DFT results

1. SrCoTaO5 (C2/c): r2SCAN+U shifted to the HSE06 gap lowest photon energy with direct absorption coefficient α_dir ≥ 1 μm⁻¹ 2.98 eV, calculated onset–gap separation (E_onset − E_gap) 0.08 eV, lowest photon energy with direct absorption coefficient α_dir ≥ 10 μm⁻¹ 3.61 eV, direct contribution to the absorption coefficient at 589 nm 0.00 per μm, ideal solar conversion efficiency of a 0.5 micron thick PV cell without phonon-assisted absorption 4.1 %
2. MgGaVO4 (P4122): r2SCAN+U shifted to the HSE06 gap lowest photon energy with direct absorption coefficient α_dir ≥ 1 μm⁻¹ 3.35 eV, calculated onset–gap separation (E_onset − E_gap) 0.33 eV, lowest photon energy with direct absorption coefficient α_dir ≥ 10 μm⁻¹ 5.46 eV, direct contribution to the absorption coefficient at 589 nm 0.00 per μm, ideal solar conversion efficiency of a 0.5 micron thick PV cell without phonon-assisted absorption 1.5 %
3. C12H8Br2O4S2 (C2/c): r2SCAN+rVV10 shifted to the HSE06 gap lowest photon energy with direct absorption coefficient α_dir ≥ 1 μm⁻¹ 3.12 eV, calculated onset–gap separation (E_onset − E_gap) 0.38 eV, lowest photon energy with direct absorption coefficient α_dir ≥ 10 μm⁻¹ 3.14 eV, direct contribution to the absorption coefficient at 589 nm 0.00 per μm, ideal solar conversion efficiency of a 0.5 micron thick PV cell without phonon-assisted absorption 2.5 %
4. PtSO4 (C2/c): r2SCAN shifted to the HSE06 gap lowest photon energy with direct absorption coefficient α_dir ≥ 1 μm⁻¹ 3.84 eV, calculated onset–gap separation (E_onset − E_gap) 0.18 eV, lowest photon energy with direct absorption coefficient α_dir ≥ 10 μm⁻¹ 4.11 eV, direct contribution to the absorption coefficient at 589 nm 0.00 per μm, ideal solar conversion efficiency of a 0.5 micron thick PV cell without phonon-assisted absorption 0.3 %
5. CaIn2F8 (C2/m): r2SCAN shifted to the HSE06 gap lowest photon energy with direct absorption coefficient α_dir ≥ 1 μm⁻¹ 6.30 eV, calculated onset–gap separation (E_onset − E_gap) 0.25 eV, lowest photon energy with direct absorption coefficient α_dir ≥ 10 μm⁻¹ 7.20 eV, direct contribution to the absorption coefficient at 589 nm 0.00 per μm, ideal solar conversion efficiency of a 0.5 micron thick PV cell without phonon-assisted absorption 0.0 %
6. LiPb2B5O10 (P21/m): r2SCAN shifted to the HSE06 gap lowest photon energy with direct absorption coefficient α_dir ≥ 1 μm⁻¹ 5.30 eV, calculated onset–gap separation (E_onset − E_gap) 0.54 eV, lowest photon energy with direct absorption coefficient α_dir ≥ 10 μm⁻¹ 5.59 eV, direct contribution to the absorption coefficient at 589 nm 0.00 per μm, ideal solar conversion efficiency of a 0.5 micron thick PV cell without phonon-assisted absorption 0.0 %
7. Rb2CdI2Cl2 (I4/mmm): r2SCAN shifted to the HSE06 gap + spin-orbit coupling lowest photon energy with direct absorption coefficient α_dir ≥ 1 μm⁻¹ 3.33 eV, calculated onset–gap separation (E_onset − E_gap) 0.23 eV, lowest photon energy with direct absorption coefficient α_dir ≥ 10 μm⁻¹ 4.50 eV, direct contribution to the absorption coefficient at 589 nm 0.00 per μm, ideal solar conversion efficiency of a 0.5 micron thick PV cell without phonon-assisted absorption 2.2 %
8. chopinite magnesium orthophosphate (P21/c): r2SCAN shifted to the HSE06 gap lowest photon energy with direct absorption coefficient α_dir ≥ 1 μm⁻¹ 8.25 eV, calculated onset–gap separation (E_onset − E_gap) 0.95 eV, lowest photon energy with direct absorption coefficient α_dir ≥ 10 μm⁻¹ 8.94 eV, direct contribution to the absorption coefficient at 589 nm 0.00 per μm, ideal solar conversion efficiency of a 0.5 micron thick PV cell without phonon-assisted absorption 0.0 %
9. C22H20N2O18U2 (P-1): r2SCAN+rVV10 shifted to the HSE06 gap lowest photon energy with direct absorption coefficient α_dir ≥ 1 μm⁻¹ 3.35 eV, calculated onset–gap separation (E_onset − E_gap) 0.06 eV, lowest photon energy with direct absorption coefficient α_dir ≥ 10 μm⁻¹ 3.97 eV, direct contribution to the absorption coefficient at 589 nm 0.00 per μm, ideal solar conversion efficiency of a 0.5 micron thick PV cell without phonon-assisted absorption 1.8 %
10. C22H16O2 (Pc): r2SCAN+rVV10 shifted to the HSE06 gap lowest photon energy with direct absorption coefficient α_dir ≥ 1 μm⁻¹ 3.11 eV, calculated onset–gap separation (E_onset − E_gap) 0.14 eV, lowest photon energy with direct absorption coefficient α_dir ≥ 10 μm⁻¹ 3.36 eV, direct contribution to the absorption coefficient at 589 nm 0.00 per μm, ideal solar conversion efficiency of a 0.5 micron thick PV cell without phonon-assisted absorption 3.3 %
11. C16H14O10 (P-1): r2SCAN+rVV10 shifted to the HSE06 gap lowest photon energy with direct absorption coefficient α_dir ≥ 1 μm⁻¹ 3.62 eV, calculated onset–gap separation (E_onset − E_gap) 0.29 eV, lowest photon energy with direct absorption coefficient α_dir ≥ 10 μm⁻¹ 3.62 eV, direct contribution to the absorption coefficient at 589 nm 0.00 per μm, ideal solar conversion efficiency of a 0.5 micron thick PV cell without phonon-assisted absorption 0.7 %
12. Ba2VSi2O8 (P4bm): r2SCAN+U shifted to the HSE06 gap lowest photon energy with direct absorption coefficient α_dir ≥ 1 μm⁻¹ 5.39 eV, calculated onset–gap separation (E_onset − E_gap) 1.26 eV, lowest photon energy with direct absorption coefficient α_dir ≥ 10 μm⁻¹ 7.02 eV, direct contribution to the absorption coefficient at 589 nm 0.00 per μm, ideal solar conversion efficiency of a 0.5 micron thick PV cell without phonon-assisted absorption 0.0 %
13. MgMnO(AsO4) (P212121): r2SCAN+U shifted to the HSE06 gap lowest photon energy with direct absorption coefficient α_dir ≥ 1 μm⁻¹ 3.36 eV, calculated onset–gap separation (E_onset − E_gap) 0.54 eV, lowest photon energy with direct absorption coefficient α_dir ≥ 10 μm⁻¹ 3.65 eV, direct contribution to the absorption coefficient at 589 nm 0.00 per μm, ideal solar conversion efficiency of a 0.5 micron thick PV cell without phonon-assisted absorption 2.4 %
14. Cs(NH3)NH2 (Pnma): r2SCAN shifted to the HSE06 gap lowest photon energy with direct absorption coefficient α_dir ≥ 1 μm⁻¹ 3.73 eV, calculated onset–gap separation (E_onset − E_gap) 0.11 eV, lowest photon energy with direct absorption coefficient α_dir ≥ 10 μm⁻¹ 5.53 eV, direct contribution to the absorption coefficient at 589 nm 0.00 per μm, ideal solar conversion efficiency of a 0.5 micron thick PV cell without phonon-assisted absorption 0.4 %
15. LiBaAlF6 (P21/c): r2SCAN shifted to the HSE06 gap lowest photon energy with direct absorption coefficient α_dir ≥ 1 μm⁻¹ 10.05 eV, calculated onset–gap separation (E_onset − E_gap) 0.18 eV, lowest photon energy with direct absorption coefficient α_dir ≥ 10 μm⁻¹ 10.64 eV, direct contribution to the absorption coefficient at 589 nm 0.00 per μm, ideal solar conversion efficiency of a 0.5 micron thick PV cell without phonon-assisted absorption 0.0 %
16. Li6Be3(BO3)4 (P-1): r2SCAN shifted to the HSE06 gap lowest photon energy with direct absorption coefficient α_dir ≥ 1 μm⁻¹ 8.14 eV, calculated onset–gap separation (E_onset − E_gap) 0.67 eV, lowest photon energy with direct absorption coefficient α_dir ≥ 10 μm⁻¹ 8.93 eV, direct contribution to the absorption coefficient at 589 nm 0.00 per μm, ideal solar conversion efficiency of a 0.5 micron thick PV cell without phonon-assisted absorption 0.0 %
17. EuTiO3Cl (C2/m): r2SCAN shifted to the HSE06 gap lowest photon energy with direct absorption coefficient α_dir ≥ 1 μm⁻¹ 3.12 eV, calculated onset–gap separation (E_onset − E_gap) 0.06 eV, lowest photon energy with direct absorption coefficient α_dir ≥ 10 μm⁻¹ 3.24 eV, direct contribution to the absorption coefficient at 589 nm 0.00 per μm, ideal solar conversion efficiency of a 0.5 micron thick PV cell without phonon-assisted absorption 3.2 %
18. C8H16N2O8S2 (P-1): r2SCAN+rVV10 shifted to the HSE06 gap lowest photon energy with direct absorption coefficient α_dir ≥ 1 μm⁻¹ 5.62 eV, calculated onset–gap separation (E_onset − E_gap) 0.90 eV, lowest photon energy with direct absorption coefficient α_dir ≥ 10 μm⁻¹ 6.60 eV, direct contribution to the absorption coefficient at 589 nm 0.00 per μm, ideal solar conversion efficiency of a 0.5 micron thick PV cell without phonon-assisted absorption 0.0 %
19. CoC4O4·6H2O (P21/c): r2SCAN+U+rVV10 shifted to the HSE06 gap lowest photon energy with direct absorption coefficient α_dir ≥ 1 μm⁻¹ 3.99 eV, calculated onset–gap separation (E_onset − E_gap) 0.13 eV, lowest photon energy with direct absorption coefficient α_dir ≥ 10 μm⁻¹ 5.28 eV, direct contribution to the absorption coefficient at 589 nm 0.00 per μm, ideal solar conversion efficiency of a 0.5 micron thick PV cell without phonon-assisted absorption 0.0 %
20. RbCuThS3 (Cmcm): r2SCAN+rVV10 shifted to the HSE06 gap lowest photon energy with direct absorption coefficient α_dir ≥ 1 μm⁻¹ 3.37 eV, calculated onset–gap separation (E_onset − E_gap) 0.38 eV, lowest photon energy with direct absorption coefficient α_dir ≥ 10 μm⁻¹ 3.86 eV, direct contribution to the absorption coefficient at 589 nm 0.00 per μm, ideal solar conversion efficiency of a 0.5 micron thick PV cell without phonon-assisted absorption 2.0 %
21. Sr3Mn2ZrO9 (P-3m1): r2SCAN+U shifted to the HSE06 gap lowest photon energy with direct absorption coefficient α_dir ≥ 1 μm⁻¹ 3.47 eV, calculated onset–gap separation (E_onset − E_gap) 0.34 eV, lowest photon energy with direct absorption coefficient α_dir ≥ 10 μm⁻¹ 3.74 eV, direct contribution to the absorption coefficient at 589 nm 0.00 per μm, ideal solar conversion efficiency of a 0.5 micron thick PV cell without phonon-assisted absorption 1.4 %
22. Ba2B10O17 (P-1): r2SCAN shifted to the HSE06 gap lowest photon energy with direct absorption coefficient α_dir ≥ 1 μm⁻¹ 7.91 eV, calculated onset–gap separation (E_onset − E_gap) 0.28 eV, lowest photon energy with direct absorption coefficient α_dir ≥ 10 μm⁻¹ 8.83 eV, direct contribution to the absorption coefficient at 589 nm 0.00 per μm, ideal solar conversion efficiency of a 0.5 micron thick PV cell without phonon-assisted absorption 0.0 %
23. TeF4 (C2/c): r2SCAN+rVV10 shifted to the HSE06 gap lowest photon energy with direct absorption coefficient α_dir ≥ 1 μm⁻¹ 6.42 eV, calculated onset–gap separation (E_onset − E_gap) 0.89 eV, lowest photon energy with direct absorption coefficient α_dir ≥ 10 μm⁻¹ 6.54 eV, direct contribution to the absorption coefficient at 589 nm 0.00 per μm, ideal solar conversion efficiency of a 0.5 micron thick PV cell without phonon-assisted absorption 0.0 %
24. KLi2CeI6 (R3): r2SCAN+U shifted to the HSE06 gap lowest photon energy with direct absorption coefficient α_dir ≥ 1 μm⁻¹ 4.64 eV, calculated onset–gap separation (E_onset − E_gap) 0.49 eV, lowest photon energy with direct absorption coefficient α_dir ≥ 10 μm⁻¹ 5.55 eV, direct contribution to the absorption coefficient at 589 nm 0.00 per μm, ideal solar conversion efficiency of a 0.5 micron thick PV cell without phonon-assisted absorption 0.0 %
25. CaGaO2Br (C2/m): r2SCAN shifted to the HSE06 gap lowest photon energy with direct absorption coefficient α_dir ≥ 1 μm⁻¹ 5.13 eV, calculated onset–gap separation (E_onset − E_gap) 0.30 eV, lowest photon energy with direct absorption coefficient α_dir ≥ 10 μm⁻¹ 5.81 eV, direct contribution to the absorption coefficient at 589 nm 0.00 per μm, ideal solar conversion efficiency of a 0.5 micron thick PV cell without phonon-assisted absorption 0.0 %
26. CaAl2SiO6 (P1): r2SCAN shifted to the HSE06 gap lowest photon energy with direct absorption coefficient α_dir ≥ 1 μm⁻¹ 6.94 eV, calculated onset–gap separation (E_onset − E_gap) 0.32 eV, lowest photon energy with direct absorption coefficient α_dir ≥ 10 μm⁻¹ 7.91 eV, direct contribution to the absorption coefficient at 589 nm 0.00 per μm, ideal solar conversion efficiency of a 0.5 micron thick PV cell without phonon-assisted absorption 0.0 %
27. Li3TaO4 (P2/c): r2SCAN shifted to the HSE06 gap lowest photon energy with direct absorption coefficient α_dir ≥ 1 μm⁻¹ 6.37 eV, calculated onset–gap separation (E_onset − E_gap) 0.24 eV, lowest photon energy with direct absorption coefficient α_dir ≥ 10 μm⁻¹ 6.56 eV, direct contribution to the absorption coefficient at 589 nm 0.00 per μm, ideal solar conversion efficiency of a 0.5 micron thick PV cell without phonon-assisted absorption 0.0 %
28. CsK2In3Cl6 (C2/m): r2SCAN+rVV10 shifted to the HSE06 gap lowest photon energy with direct absorption coefficient α_dir ≥ 1 μm⁻¹ 3.70 eV, calculated onset–gap separation (E_onset − E_gap) 0.39 eV, lowest photon energy with direct absorption coefficient α_dir ≥ 10 μm⁻¹ 4.37 eV, direct contribution to the absorption coefficient at 589 nm 0.00 per μm, ideal solar conversion efficiency of a 0.5 micron thick PV cell without phonon-assisted absorption 0.5 %
29. Ag2ScF5 (Pnma): r2SCAN shifted to the HSE06 gap lowest photon energy with direct absorption coefficient α_dir ≥ 1 μm⁻¹ 4.74 eV, calculated onset–gap separation (E_onset − E_gap) 0.92 eV, lowest photon energy with direct absorption coefficient α_dir ≥ 10 μm⁻¹ 6.28 eV, direct contribution to the absorption coefficient at 589 nm 0.00 per μm, ideal solar conversion efficiency of a 0.5 micron thick PV cell without phonon-assisted absorption 0.0 %
30. BaAg2(CO3)2 (P-3): r2SCAN+rVV10 shifted to the HSE06 gap lowest photon energy with direct absorption coefficient α_dir ≥ 1 μm⁻¹ 4.80 eV, calculated onset–gap separation (E_onset − E_gap) 0.71 eV, lowest photon energy with direct absorption coefficient α_dir ≥ 10 μm⁻¹ 6.35 eV, direct contribution to the absorption coefficient at 589 nm 0.00 per μm, ideal solar conversion efficiency of a 0.5 micron thick PV cell without phonon-assisted absorption 0.0 %
31. CaTiF5 (P21/c): r2SCAN+U shifted to the HSE06 gap lowest photon energy with direct absorption coefficient α_dir ≥ 1 μm⁻¹ 3.31 eV, calculated onset–gap separation (E_onset − E_gap) 0.02 eV, lowest photon energy with direct absorption coefficient α_dir ≥ 10 μm⁻¹ 8.05 eV, direct contribution to the absorption coefficient at 589 nm 0.00 per μm, ideal solar conversion efficiency of a 0.5 micron thick PV cell without phonon-assisted absorption 1.6 %
32. Pb2MgSnCl8 (P2/m): r2SCAN+rVV10 shifted to the HSE06 gap lowest photon energy with direct absorption coefficient α_dir ≥ 1 μm⁻¹ 4.06 eV, calculated onset–gap separation (E_onset − E_gap) 0.41 eV, lowest photon energy with direct absorption coefficient α_dir ≥ 10 μm⁻¹ 4.13 eV, direct contribution to the absorption coefficient at 589 nm 0.00 per μm, ideal solar conversion efficiency of a 0.5 micron thick PV cell without phonon-assisted absorption 0.0 %